1. triclinic C32H26Mn2N4O10 (P-1, #2): r²SCAN+rVV10 elastic constant C44 15.1 GPa, elastic constant C55 5.9 GPa, elastic constant C66 10.1 GPa, elastic constant C14 4.5 GPa, elastic constant C15 -1.4 GPa, elastic constant C16 -4.1 GPa
2. orthorhombic WNiPd (Cmcm, #63): r²SCAN theoretical Eg^SOC 0.00 eV
3. monoclinic K2NiCr2Se6 (C2/m, #12): r²SCAN shifted to the HSE06 gap refractive index at 589 nm nearly normal to the bc plane 2.59, refractive index n along [010] at λ = 589 nm 2.87, n (λ = 589 nm, E at 4° to c) 2.69
4. C9H15ClN2O3 (P21): r²SCAN+rVV10 shifted to the HSE06 gap n∞ 1.67, optical dielectric constant 2.77, refractive index at 589 nm 1.70, long-wavelength birefringence 0.175, birefringence Δn at 589 nm 0.196, Abbe's number 31